- Ag2CO3 (No. 11): PBE shortest O nearest-neighbour distance 1.295 angstrom, d_max from O to its first coordination shell 1.313 angstrom
- AlIn3O6 (No. 155), 38% unlike-species pairs, R3 ordering: MACE-MPA-0 (machine-learned potential) cell volume per atom 12 A^3/atom
- Fe2Mn2N (No. 65): PET-OMat-S (machine-learned potential) Hill shear modulus 73.99 GPa, modulus of elasticity (Hill average) 195.0 GPa, Poisson's ratio (Hill) 0.318, aggregate compressional wave velocity V_P 6.052 km/s, speed of sound (shear waves, polycrystal) 3.127 km/s, θ_D from elastic constants 478.4 K
- HfPtSe6Sn (No. 156), under uniaxial strain of +1% in the [1-100] direction: LDA strain energy E_s 0.730 meV atom⁻¹, σ (uniaxial, tension positive) 1.051 GPa
- Ge2IPZr2 (No. 99): PET-MAD-S 1.6 (machine-learned potential) (remark: without LO-TO splitting) highest phonon wavenumber at q = 0 (without LO–TO splitting) 263 cm⁻¹
- C2Hf4N3Zr (No. 44), +0.5% (001) biaxial strain: MACE-MPA-0 (machine-learned potential) cell volume per atom 12 A^3/atom
- MgCu2-type Al2Sc: PBE formation energy from the elements -0.5 eV/atom; vs lab value: formation enthalpy = -141.6 kJ/mol (reaction calorimetry)
- CdFe4GeMn2 (No. 166): MACE-MPA-0 (machine-learned potential) (remark: without LO-TO splitting) highest phonon wavenumber at q = 0 (without LO–TO splitting) 276 cm⁻¹
- N8Si3Zr3 (No. 146), under uniaxial strain of +1% in the [0001] direction: PBE average electron effective mass 0.96 m_e
- AuCoNbY (No. 38), under uniaxial strain of -1.5% in the [001] direction: r2SCAN density of states within about 0.2 eV of the Fermi energy 0.472 states/eV per atom, average Fermi velocity 3.789 10⁵ m/s, strain energy E_s 0.684 meV atom⁻¹, σ (uniaxial, tension positive) -0.609 GPa
- LaScB2O6 (R-3), +1.5% uniaxial strain along [11-20]: SCAN cell volume per atom 12 A^3/atom
- Al2C4Ta3Ti3 (No. 156): PBE density of states within about 0.4 eV of the Fermi energy 0.328 states/eV per atom
- Li4AgF5 (R-3m): LDA cell volume per atom 9 A^3/atom
- InN4Sc2Y (No. 10), under uniaxial strain of -1% in the [001] direction: r2SCAN cell volume per atom 13 A^3/atom
- N3Ta2V (No. 174): LAK formation energy from the elements -1.2 eV/atom
- GeN2OSi (No. 1), 52% unlike-species pairs, P1 ordering: SevenNet-0 (machine-learned potential) ΔE relative to the Cm configuration -0.936 meV atom⁻¹
- Hf2SSe3, ultrathin sheet: PBE0@PBE electron affinity (EA) 4.4 eV
- Sn2S3Se (Cm), Cm order with 33% unlike pairs: HSE06@PBE calculated electronic band gap 1.3 eV
- ReS2Se2W (No. 156): PBE+D3(BJ) cell volume per atom 18 A^3/atom
- WCoGe (P-62m): r2SCAN net magnetization 0.5 μ_B/atom
- LiPO3 (R-3c): PBEsol (remark: without LO-TO splitting) highest phonon wavenumber at q = 0 (without LO–TO splitting) 1212 cm⁻¹
- SSeSn (No. 8), under uniaxial strain of -1% in the [010] direction: PBE+D3(BJ) hole effective mass m_h* harmonically averaged over directions 0.535 m_e
- C3Ge2Pb (No. 156): MACE-MPA-0 (machine-learned potential) (remark: doubtful: it relaxed to a cell whose proportions differ from the given one's by over 8%) bulk elastic modulus 80 GPa
- BiCaI (No. 69): PBE d_max from Bi to its first coordination shell 3.101 angstrom